{"formula": "NiI₂/δ-Ni₂Si(100) (Ni-terminated, axes b < a < c)", "xc": "detailed balance with unit sticking on rev-vdW-DF2", "remark": "this method missed its lab check on binding energies; some starts fell apart, so it may be short-lived", "log10 of the rate constant for desorption in s⁻¹ at 200 °C": -32.0, "log10 of the rate constant for desorption in s⁻¹ at 300 °C": -23.4, "log10 of the rate constant for desorption in s⁻¹ at 400 °C": -17.3}